Calculated properties

Calculations on Pu-site Hf in PuZn2 [Fd-3m] (1-in-8 replacement) with GGA-PBEsol yield a lattice constant a of 7.493 Å, a mean distance from the doped site to its 16 nearest neighbours of 3.115 Å and a change in volume per atom of -1.680 %.
With HSE, we obtain for the neutral S self-interstitial in S5Sc6 [C2/m] (33-site supercell, μ_S at the S-rich limit) (remark: doubtful: it includes the strain energy of another functional's geometry) a formation energy of -3.71 eV.
Calculations on Ba-site Sc in 2H-barium nickel trioxide [P63/mmc] (1-in-6 replacement) with HSE (remark: doubtful: the result may have an error that comes from the set-up or the analysis) yield a mean distance from the doped site to its 12 nearest neighbours of 2.795 Å.
Calculations on Al-site Pb in elpasolite AlF6NaRb2 [Fm-3m] (1-in-4 replacement) with GGA-PBEsol yield a net spin moment of the cell of 1 μB and a largest spin moment on one atom of 0.298 μB.
Calculations on ordered Ag2GeS2Te0.5Se0.5 [Cm] with WC (remark: doubtful: it includes the strain energy of another functional's geometry) yield a formation energy of -0.16 eV per atom.
Calculations on Co5Cu2Ru [P-6m2] with SOGGA yield a density of states within about 0.4 eV of the Fermi level of 1.011 states/eV per atom, a spin polarisation near the Fermi level of -36.36 % and a largest spin moment on one atom of 1.594 μB.
Calculations on Br4Cl2KMgSb [C2] with r²SCAN (remark: doubtful) yield a hole mass (harmonic mean over directions) of 2.909 m_e.
Calculations on the (110) surface plane of Ru2V3 [P4/mmm] (film 4.2 angstroms in thickness) with r²SCAN yield a work function of 4.66 eV.
With HSE, we obtain for the (11-20) surface plane of ordered In0.5Ga0.5O [R-3m] (film 7.5 angstroms in thickness) (remark: doubtful: it includes the strain energy of another functional's geometry) a surface energy of 1.29 J/m².
With r²SCAN, we obtain for ordered InTe0.25S0.75 [Pm] (remark: doubtful: the cell and its end members may not have kept one structure) an energy of mixing from InS and InTe in the Pnnm structure of 23.59 meV/atom.
With HSE, we obtain for the (10-10) surface plane of D019 Fe3Ga [P63/mmc] (film 8.8 angstroms in thickness) a theoretical band gap of 0.00 eV.
With r2SCAN+D3(BJ)-ATM, we obtain for a neutral Al-on-In antisite in AlInS3 [C2/m] (pure-element reservoirs, 30-atom supercell) a formation energy of -0.98 eV.
With GGA-PBEsol, we obtain for Ag4Si2TeSe5 [Cm] a density of states within about 0.4 eV of the Fermi level of 0.116 states/eV per atom and an energy of mixing from Ag2SiTe3 and Ag2SiSe3 in the Imm2 structure of -6.380 meV/atom.
With GGA-PBEsol, we obtain for GaInSrZn2 [I4mm] an elastic constant C33 of 88.88 GPa, an elastic constant C44 of 19.97 GPa, a Poisson's ratio (Hill average) of 0.302, a longitudinal speed of sound in a polycrystal of 3.766 km/s, a transverse speed of sound in a polycrystal of 2.007 km/s and an elastic Debye temperature of 240.0 K.
With PBEsol+DMFT, we obtain for a neutral Ta vacancy defect in Fe3TaV2 [P4/mmm] (24-atom simulation cell) a largest lasting moment of a d shell in the paramagnet of 0.550 μB and a largest instantaneous moment of a d shell of 1.869 μB.
Calculations on the (101) surface plane of HfIn3Sc2 [P4/mmm] (film 6.1 angstroms in thickness) with HSE12s yield a work function of 3.76 eV.
Calculations on As3Mg8N2Sb [Amm2] with r²SCAN yield a formation energy of -0.69 eV per atom.
Calculations on the (100) surface plane of Co3Cu4 [I4mm] (film 6.2 angstroms in thickness) with r²SCAN yield a work function of 4.43 eV.
With N12, we obtain for Co-site Ir in CoSi4 [P3121] (1-in-6 replacement) a density of states within about 0.4 eV of the Fermi level of 0.260 states/eV per atom.
With PET-MAD-S 1.6 (machine-learned potential), we obtain for the neutral C self-interstitial in CHf5N7Nb3 [Pm] (pure-element reservoirs, 32-atom supercell) a formation energy of 4.44 eV.
Calculations on a (100) slab of Ga2VZn (about 9 Å thick, with titanium in place of the outermost vanadium) with vdW-DF-C09 yield a density of states within about 0.2 eV of the Fermi level of 0.793 states/eV per atom and a spin polarisation near the Fermi level of -4.09 %.
With r2SCAN+SOC, we obtain for Ti-site Mo in Sn4TaTi [I4/mcm] (1-in-4 replacement) (remark: doubtful: it includes the strain energy of another functional's geometry) a substitution energy of 1.21 eV.
With r²SCAN, we obtain for AlAu2 [I41/amd] a volume of 17.2 Å³ per atom.
Calculations on NiAs-type titanium monosulphide with LDA yield a density of states within about 0.4 eV of the Fermi level of 0.646 states/eV per atom.